## Cl₄ORuTl, point defect S_Cl in a sheet, 1 out of 16
DFT-PBEsol results
remark: doubtful
E_vac − EF: 6.43 eV

## Zr-Cu-Ga compound ZrCuGa [Pnma, orthorhombic], (010) face, 8.3 Å thin film
DFT (LDA) results
E_vac − EF: 4.58 eV

## Ti-Ru-Ga compound Ti₂Ru₃Ga [P3̄m1, trigonal], (101̄0) face, 11.1 Å thin film
DFT-HSE06 results
E_vac − EF: 4.06 eV

## Ag-Zn-Ga compound Ag₈Zn₂Ga [C2/m, monoclinic], (001) face, 12.2 Å thin film
DFT-HSE06 results
E_vac − EF: 4.03 eV

## strontium magnesium germanide SrMgGe₃ [Cmcm, orthorhombic], (001) face, 4.0 Å thin film
DFT-HSE06 results
E_vac − EF: 3.76 eV

## InGeTe3 [P21/m], (010) surface, 4.2 Å film
DFT-PBEsol results
E_vac − EF: 5.28 eV

## MoReS₃Se [P2/m, monoclinic], ultrathin sheet, layer count 1
DFT-r2SCAN results
remark: doubtful
E_vac − EF: 4.75 eV

## Ca-Mg-Au compound CaMgAu₂, (101̄0) surface slab, film thickness ~9 Å, plane indexed on the ordered lattice, Pd replacing the outermost Au atoms
DFT-HSE06 results
E_vac − EF: 3.15 eV

## Au5Ag6Sn [Immm], (001) surface, 18.4 Å film
HSE12s results
E_vac − EF: 4.41 eV

## Sr-Ca-Mg-Au compound SrCa₂MgAu₄ [R3̄m, rhombohedral], (101̄0) face, 4.3 Å thin film
r2SCAN+D3(BJ)-ATM results
E_vac − EF: 2.57 eV

## L12 GeNi₃, (311) face, 6.4 Å thin film
DFT-HSE06 results
E_vac − EF: 4.59 eV

## Sb₃Te₂ [R3̄m, rhombohedral], (112̄0) face, 10.5 Å thin film
vdW-DF-C09 results
E_vac − EF: 4.66 eV

## Ca-Pd-Au compound CaPd₂Au₄ [I4/mmm, tetragonal], (101) face, 12.7 Å thin film
HSE12s results
E_vac − EF: 4.82 eV

## Mn-Au-Ag compound MnAuAg [I4mm, tetragonal], (100) face, 6.6 Å thin film
DFT-PBEsol results
E_vac − EF: 4.28 eV

## lanthanum bismuth antimonide LaBi₂Sb₂ [Cmcm, orthorhombic], (001) face, 7.1 Å thin film
DFT (LDA) results
E_vac − EF: 4.22 eV

## magnesium zirconium antimonide MgZrSb₂ [P3̄m1, trigonal], (101̄0) face, 14.1 Å thin film
optB86b-vdW results
E_vac − EF: 4.86 eV

## Bi₃SbSc₄ [P2/c, monoclinic], (010) face, 8.3 Å thin film
HISS results
E_vac − EF: 4.09 eV

## Sn [Pa-3], (110) surface, 8.5 Å film
DFT-PBEsol results
remark: doubtful: the cells may differ in a second way, such as a distortion that only some of them made, so their differences needn't come from the stated change
E_vac − EF: 4.15 eV
experimental value: Sn (I41/amd): work function = 4.39 eV (approximate, photoelectric threshold)

## Cr-Ru compound CrRu₃ [P6₃/mmc, hexagonal], (0001) face, 10.6 Å thin film
DFT-r2SCAN results
remark: doubtful: the cells may be in different spin or electronic states, so their differences needn't come from the stated change
E_vac − EF: 4.68 eV

## CaHg2 [P6/mmm], (11-20) surface, 4.9 Å film
DFT-r2SCAN results
E_vac − EF: 3.45 eV

## MoO2, (111) film, about 8 Å thick, with Se for the outermost O
MGGAC results
E_vac − EF: 5.47 eV

## La-Y-Ag-Al compound LaYAgAl [F4̄3m, cubic], (110) face, 10.4 Å thin film
r2SCAN+rVV10 results
E_vac − EF: 3.29 eV

## La-Ag-Zn compound LaAg₅Zn₇ [C2, monoclinic], (100) face, 13.7 Å thin film
DFT-r2SCAN results
E_vac − EF: 4.10 eV

## PdF4 [Cmce], sheet, 2 layers
r2SCAN+D3(BJ)-ATM results
E_vac − EF: 9.59 eV